Compound & Case & Functional & Remark & Increase in resistance-area product over the clean boundary [fΩ m²] & RA [fΩ m²] & Average electron reflection coefficient [%] & Landauer–Büttiker conductance per unit area [×10¹⁵ S/m²] \\
\hline
grain-boundary Cl in bcc Mo (Σ5 (001) twist) & interstitial, 1.01 solute atoms per nm² & LAK + Landauer transport & the same calculation in r2SCAN missed its lab check on pure metals' clean boundaries; may not be converged & 0.11 & 1.30 & 60.8 & 0.4685 \\